First-principles data

Sr2PdPt4Sb3 (P-4m2), Mössbauer hyperfine parameters of 121Sb | DFT (r2SCAN) | average Mössbauer isomer shift (IS) referenced to InSb 1.60 mm/s
SrSb2 (Cmm2), Mössbauer hyperfine parameters of 121Sb | r²SCAN+rVV10 | average Mössbauer isomer shift (IS) referenced to InSb -1.09 mm/s
Ca2Pt4ZnSb3 (P-4m2), Mössbauer hyperfine parameters of 121Sb | DFT (r2SCAN) | average Mössbauer isomer shift (IS) referenced to InSb 1.96 mm/s
Sb2CNH3F14 (P21/m), Mössbauer hyperfine parameters of 121Sb | r²SCAN+rVV10 | average Mössbauer isomer shift (IS) referenced to InSb 9.72 mm/s
AuSb2As (Pmm2), Mössbauer hyperfine parameters of 121Sb | DFT (r2SCAN) | average Mössbauer isomer shift (IS) referenced to InSb -2.59 mm/s
TiSb2 (Pnma), 121Sb Mössbauer spectrum | DFT (r2SCAN) | average Mössbauer isomer shift (IS) referenced to InSb -0.48 mm/s
Sr2Pt3AuSb4 (P-4m2), 121Sb Mössbauer spectrum | DFT (r2SCAN) | average Mössbauer isomer shift (IS) referenced to InSb 0.28 mm/s